formula & symmetry & system & method & result \\
\hline
copper(I) orthovanadate(001) surface & C222, orthorhombic & - & r²SCAN+U & E$_{ads}$(H$_{2}$O) on a metal or metalloid ion -0.68 eV; E$_{ads}$(CO) on a metal or metalloid ion -1.32 eV; E$_{ads}$(CO) − E$_{ads}$(H$_{2}$O) on a metal or metalloid ion -0.64 eV \\
Ti7TcO16 & P21/m & (100) surface, on: cation & r2SCAN & E$_{ads}$(H$_{2}$O) on a metal or metalloid ion -0.77 eV; E$_{ads}$(NH$_{3}$) on a metal or metalloid ion -1.00 eV; E$_{ads}$(H$_{2}$O) − E$_{ads}$(NH$_{3}$) on a metal or metalloid ion 0.23 eV \\
delafossite copper(I) gallium oxide(11$\bar{2}$0) surface & - & on: cation & r2SCAN & E$_{ads}$(H$_{2}$O) on a metal or metalloid ion -1.05 eV \\
ScRhV$_{2}$O$_{8}$(121) surface & Pnnm, orthorhombic & on: cation & r²SCAN+U & E$_{ads}$(H$_{2}$O) on a metal or metalloid ion -1.83 eV; E$_{ads}$(NH$_{3}$) on a metal or metalloid ion -2.53 eV; E$_{ads}$(H$_{2}$O) − E$_{ads}$(NH$_{3}$) on a metal or metalloid ion 0.70 eV \\